{"compound": "Zn4S3O", "space_group": "Cm", "method": "PBEsol", "hole effective mass m_h* harmonically averaged over directions [mₑ]": 0.365}
{"compound": "paraelectric LiNbO₃", "method": "LDA", "hole effective mass m_h* harmonically averaged over directions [mₑ]": 1.769}
{"compound": "Zn3STe2", "space_group": "C222", "system": "+2.4% biaxial strain in the (001) plane", "method": "PBEsol", "hole effective mass m_h* harmonically averaged over directions [mₑ]": 0.214, "strain energy E_s [meV per atom]": 5.813, "mean in-plane normal stress in the tension-positive convention [GPa]": 1.658}
{"compound": "Hf1 O8 Si1 Ti2", "space_group": "Pmmm", "method": "LAK", "hole effective mass m_h* harmonically averaged over directions [mₑ]": 2.355}
{"compound": "NaLiH2", "space_group": "P4/mmm", "system": "+2% biaxial strain in the (001) plane, other dimensions held", "method": "PBEsol", "hole effective mass m_h* harmonically averaged over directions [mₑ]": 0.675, "strain energy E_s [meV per atom]": 1.195, "mean in-plane normal stress in the tension-positive convention [GPa]": 1.400}
{"compound": "ordered Cd₀.₂Zn₀.₈S₀.₈Se₀.₂", "space_group": "R3m", "system": "[11̄00], [0001] shear strain component = +6.75%", "method": "PBEsol", "hole effective mass m_h* harmonically averaged over directions [mₑ]": 0.364}
{"compound": "zinc-blende Si₀.₅Ge₀.₅", "system": "-0.75% isotropic strain within the (001) plane", "method": "GFN1-xTB (tight binding)", "remark": "doubtful: the gap is so narrow that the bands may be inverted", "hole effective mass m_h* harmonically averaged over directions [mₑ]": 0.211}
{"compound": "ordered K₀.₅Cs₀.₅Cl₀.₅I₀.₅", "space_group": "P4/mmm", "system": "at 0.5 GPa", "method": "PBEsol", "remark": "doubtful", "hole effective mass m_h* harmonically averaged over directions [mₑ]": 0.901}
{"compound": "HfZrGe2O8", "space_group": "Amm2", "system": "on the lattice of HfZrTi2O8", "method": "PBE", "remark": "doubtful", "hole effective mass m_h* harmonically averaged over directions [mₑ]": 2.161}
{"compound": "SnMgO2", "system": "sheet, +2% biaxial strain in its plane", "method": "r2SCAN", "remark": "doubtful", "hole effective mass m_h* harmonically averaged over directions [mₑ]": 1.550}
{"compound": "SnGe5N8", "space_group": "R-3m", "method": "PBE+D3(BJ)", "remark": "doubtful", "hole effective mass m_h* harmonically averaged over directions [mₑ]": 0.834}
{"compound": "ordered W₀.₇₅Mo₀.₂₅Se₂", "space_group": "Pmm2", "system": "-1.6% uniaxial deformation along [100]", "method": "GFN1-xTB (tight binding)", "hole effective mass m_h* harmonically averaged over directions [mₑ]": 0.823, "strain energy E_s [meV per atom]": 2.648, "σ (uniaxial, tension positive) [GPa]": -2.844}